Calculated properties

Calculations on the point defect Si_B in zincblende BN (charge -1, atom: B with 3 N at 1.52 to 1.57 Å, 1 B at 1.80 Å and 1 Si at 2.07 Å, 2.1 Å from the defect) with DFT-r2SCAN yield a Bader charge of B (ground state) of 1.55 e and a change in the Bader charge of B (from the perfect crystal) of -0.64 e.

Calculations on a B atom (bonded to 3 Cl, and to O of the surface) of intact adsorbed BCl3 on trimethylsilylated α-cristobalite SiO2(101) (2.4 OSiMe3/nm², 2.4 OH/nm²) (areal coverage of 0.61 per square nanometer) with r²SCAN on r²SCAN+rVV10 geometries (remark: one of several forms of this termination; at best metastable, as a reacted form is lower) yield a Bader charge of B (ground state) of 2.11 e, a Bader charge of B (with the core hole, counting its charge) of 0.82 e and an adsorbate's gain of Bader electrons with the core hole (which overstates the charge transfer) of 0.37.

With r²SCAN on r²SCAN+rVV10 geometries, we obtain for a B atom (in BCl2; bonded to 2 Cl, and to F of the surface) of reacted BCl3 (split into BCl2F (with F from the slab, with no bond to the surface) and Cl (on Si)) on Si(100)-(2×1):F with F–Si–Si–F dimers (areal coverage of 0.85 per square nanometer) (remark: other products may be lower; less sure, as electrons probably drifted into a level that the hole pulls down) a Bader charge of B (with the core hole, counting its charge) of 1.23 e and an adsorbate's gain of Bader electrons with the core hole (which overstates the charge transfer) of 0.33.